Computed values

NH adlayer on the N/Ti-terminated TiN(100) surface, 1.07 nm² cell | optB88-vdW//rev-vdW-DF2 (remark: not checked against measurements; the surface itself rearranges) | mean formation energy per adsorbate (8.4 per nm², against NH3(g) and H2(g)): 0.78 eV | mean formation energy per adsorbate (9.3 per nm², against NH3(g) and H2(g)): 0.82 eV
β-Si3N4(0001) with 6.0 NH2 and 6.0 NH per nm², etch step (*N)2(*NH)SiBr + HF(g) → (*N)2SiBrF···*NH2 (HF adding across the Si-N back bond (to *NH)), 1.50 nm² cell | r²SCAN+rVV10 (remark: charges from the smooth valence density) | total Bader charge of the atoms that came from the gas (at the transition state): -0.24 e
bare NiSi(010), in the setting Pnma, whose b is the shortest axis, C atom (in C4H10AlO; bonded to 3 H and C; one of 2 alike) of reacted AlMe2(OiPr) (split into C4H10AlO (on Ni and Si) and CH3 (on Si)), coverage 0.44 per nm² | r²SCAN ΔSCF on r²SCAN+rVV10 geometries (remark: its lab check passed, but had no case like this; the thin slab distorts; the surface is metastable, as it has a lower form; other products may be lower) | core-level C 1s binding energy (from the Fermi level, calibrated to one measured line): 284.98 eV
amorphous TiO2 with 4.1 OH per nm², MoCl5 adsorbed on a full inhibitor layer of trimethoxy(propyl)silane (bound by Si(nPr)(OMe)3 + H* → SiC5H13O2* + CH4O; 2.0 per nm²), less one molecule per cell,, 1.46 nm² cell | transition-state theory on r²SCAN+rVV10 (remark: not checked against measurements; one patch of a glass that a learned potential made; with estimated vibrations) | Arrhenius activation energy of molecular desorption (400 °C): 1.44 eV | log10 of the prefactor of molecular desorption in s⁻¹ (400 °C): 17.8 | log10 of the rate constant of molecular desorption in s⁻¹ (250 °C): 3.9 | log10 of the rate constant of molecular desorption in s⁻¹ (400 °C): 7.0 | log10 of the rate constant of molecular desorption in s⁻¹ (550 °C): 9.0